Simulation summary

When an interstitial Fe atom (Fe_i) in alpha-aluminum oxide (charge -1, spin 1/2, about C1 symmetry, nucleus: Al with 4 O at 1.79 to 2.04 Å and 1 Fe at 2.16 Å, 2.16 Å from the atom with the most spin) is calculated with HSE06 hybrid DFT (remark: this charge is never the stable one; the isotropic part lacks core polarization), the isotropic ²⁷Al HFCC is -314 MHz and the axial hyperfine coupling constant b of ²⁷Al with A∥ = a + 2b is -8.60 MHz. When an O–vacancy defect pair (ON–VN) in wurtzite aluminum nitride (P6_3mc) (charge -1, spin 1/2, about Cs symmetry, nucleus: Al with 4 N at 1.86 to 1.90 Å, 5.2 Å from the atom with the most spin, mean of 2 alike) is calculated with r2SCAN on HSE06 geometries (remark: the isotropic part lacks core polarization), the isotropic ²⁷Al HFCC is 27.3 MHz and the axial hyperfine coupling constant b of ²⁷Al with A∥ = a + 2b is 1.72 MHz.